At the r2SCAN50 level, Al2Ga3N3O3 (No. 25) shows an energy of mixing ΔE_mix (reference states: Al5N3O3 and Ga5N3O3, both in space group Pmm2) of 23.24 meV atom⁻¹.